Computed values

[r2SCAN meta-GGA] ordered Ba0.5Ca0.5TiO3 (space group P4/mmm), biaxially strained by +4.5% in the (110) plane: strain energy = 51.45 meV/atom, average in-plane normal stress (+ tensile, − compressive) = 14.33 GPa
[PBE+D3(BJ)] Ta4SnSe10 (space group R3m), biaxially strained by -1.2% in the (0001) plane: strain energy = 3.439 meV/atom, average in-plane normal stress (+ tensile, − compressive) = -2.029 GPa
[PET-OMAD-S (machine-learned potential)] HfTiN (space group Cmmm), -3% uniaxial strain along [010]: strain energy = 13.18 meV/atom, uniaxial stress (+ tensile, − compressive) = -10.54 GPa
[DFT (PBEsol)] ordered Sn0.5Si0.5C (space group P-4m2), biaxially strained by +0.5% in the (100) plane: strain energy = 0.774 meV/atom, average in-plane normal stress (+ tensile, − compressive) = 2.025 GPa
[DFT (PBEsol)] NaH2As3O9 (space group P-1), biaxially strained by +1% in the (001) plane: strain energy = 0.553 meV/atom, average in-plane normal stress (+ tensile, − compressive) = 1.026 GPa
[DFT (PBE)] TiCoSi (space group P-62m), biaxially strained by -2.4% in the (11-20) plane (remark: doubtful): strain energy = 17.19 meV/atom
[r2SCAN meta-GGA] zinc-blende CdTe (space group F-43m), [111] axis strained uniaxially by -1.2%: strain energy = 0.928 meV/atom, uniaxial stress (+ tensile, − compressive) = -0.608 GPa
[r2SCAN meta-GGA] Mg3FeB8 (space group Cmmm), +1% biaxial strain in the (001) plane (remark: doubtful): strain energy = 2.206 meV/atom, average in-plane normal stress (+ tensile, − compressive) = 3.963 GPa